First-principles data

compound	symmetry	system	theory	density of states N(E) averaged over approximately E_F ± 0.4 eV [states/eV per atom]
monoclinic MgPtAu6	C2/m	Au_Pt×, 32-atom cell	GGA-PBEsol	0.325
GeSb2Te4	R-3m	P substituting for Te (next to 3 Ge and 3 Te), 1 in 16	revTPSS	0.457